First-principles data

Q: What does r²SCAN shifted to the HSE06 gap give for Rb3Eu(BO3)2 (Pnnm)?
A: The calculated onset above band gap is 0.03 eV, the onset of direct absorption at 10 per μm is 2.73 eV, the direct absorption at 589 nm is 0.00 per μm and the efficiency of an ideal solar cell 0.5 μm thick by direct absorption is 10.8 %.

Q: What does r²SCAN shifted to the HSE06 gap give for Rb5RuO4F2 (Amm2)?
A: The calculated onset above band gap is 0.91 eV, the onset of direct absorption at 10 per μm is 3.19 eV, the direct absorption at 589 nm is 0.00 per μm and the efficiency of an ideal solar cell 0.5 μm thick by direct absorption is 4.5 %.

Q: What does r²SCAN shifted to the HSE06 gap give for Ra4NpN5 (I4)?
A: The calculated onset above band gap is 0.85 eV, the onset of direct absorption at 10 per μm is 2.74 eV, the direct absorption at 589 nm is 0.56 per μm and the efficiency of an ideal solar cell 0.5 μm thick by direct absorption is 10.9 %.

Q: What does r²SCAN+rVV10 shifted to the HSE06 gap give for C10S2Cl6 (Pc)?
A: The calculated onset above band gap is 0.01 eV, the onset of direct absorption at 10 per μm is 2.78 eV, the direct absorption at 589 nm is 0.00 per μm and the efficiency of an ideal solar cell 0.5 μm thick by direct absorption is 7.9 %.

Task: estimate the r²SCAN+rVV10 shifted to the HSE06 gap result for NaHg2OsO4 (I-4m2).
Answer: calculated onset above band gap 0.05 eV, onset of direct absorption at 10 per μm 3.33 eV, direct absorption at 589 nm 0.071 per μm and efficiency of an ideal solar cell 0.5 μm thick by direct absorption 11.6 %

Task: estimate the r²SCAN+U shifted to the HSE06 gap result for MgNiCrO(PO4)2 (Pnma).
Answer: calculated onset above band gap 0.26 eV, onset of direct absorption at 10 per μm 3.05 eV, direct absorption at 589 nm 0.00 per μm and efficiency of an ideal solar cell 0.5 μm thick by direct absorption 8.0 %

Q: What does r²SCAN+U shifted to the HSE06 gap give for Ti2SnTaO8 (Cmmm)?
A: The calculated onset above band gap is 0.00 eV, the onset of direct absorption at 10 per μm is 1.20 eV and the efficiency of an ideal solar cell 0.5 μm thick by direct absorption is 31.6 %.

Task: estimate the r²SCAN+rVV10 shifted to the HSE06 gap result for SrCa2Sn3Te6 (C2/m).
Answer: calculated onset above band gap 0.27 eV, onset of direct absorption at 10 per μm 2.18 eV, direct absorption at 589 nm 7.3 per μm and efficiency of an ideal solar cell 0.5 μm thick by direct absorption 23.8 %

Q: What does r²SCAN shifted to the HSE06 gap give for ZnSnP2 (zinc tin diphosphide) (P-4m2)?
A: The calculated onset above band gap is 0.13 eV, the onset of direct absorption at 10 per μm is 2.44 eV, the direct absorption at 589 nm is 5.5 per μm and the efficiency of an ideal solar cell 0.5 μm thick by direct absorption is 29.0 %.

Task: estimate the r²SCAN shifted to the HSE06 gap result for Li2Cu2NpS4 (C2/m).
Answer: calculated onset above band gap 0.13 eV, onset of direct absorption at 10 per μm 2.45 eV, direct absorption at 589 nm 2.0 per μm and efficiency of an ideal solar cell 0.5 μm thick by direct absorption 23.0 %

Task: estimate the r²SCAN shifted to the HSE06 gap result for Na2ScPuS4 (P2/m).
Answer: calculated onset above band gap 0.09 eV, onset of direct absorption at 10 per μm 2.90 eV, direct absorption at 589 nm 0.00 per μm and efficiency of an ideal solar cell 0.5 μm thick by direct absorption 15.8 %

Q: What does r²SCAN shifted to the HSE06 gap give for PrCd3P3 (P63/mmc) (remark: 4f levels left out)?
A: The calculated onset above band gap is 0.67 eV, the onset of direct absorption at 10 per μm is 2.19 eV, the direct absorption at 589 nm is 7.7 per μm and the efficiency of an ideal solar cell 0.5 μm thick by direct absorption is 15.5 %.

Task: estimate the r²SCAN+rVV10 shifted to the HSE06 gap result for Cs2PbPuSe4 (P2/m).
Answer: calculated onset above band gap 0.28 eV, onset of direct absorption at 10 per μm 1.52 eV, direct absorption at 589 nm 5.6 per μm and efficiency of an ideal solar cell 0.5 μm thick by direct absorption 20.7 %

Task: estimate the r²SCAN+rVV10 shifted to the HSE06 gap result for Rb3HgGe2Br9 (P-3m1).
Answer: calculated onset above band gap 0.31 eV, onset of direct absorption at 10 per μm 1.57 eV, direct absorption at 589 nm 28 per μm and efficiency of an ideal solar cell 0.5 μm thick by direct absorption 23.5 %

Task: estimate the r²SCAN shifted to the HSE06 gap result for BaSrSi (Pnma).
Answer: calculated onset above band gap 0.01 eV, onset of direct absorption at 10 per μm 1.35 eV, direct absorption at 589 nm 55 per μm and efficiency of an ideal solar cell 0.5 μm thick by direct absorption 29.2 %

Task: estimate the r²SCAN shifted to the HSE06 gap result for CuMg2AlSe4 (I-42m).
Answer: calculated onset above band gap 0.13 eV, onset of direct absorption at 10 per μm 3.78 eV, direct absorption at 589 nm 0.00 per μm and efficiency of an ideal solar cell 0.5 μm thick by direct absorption 6.5 %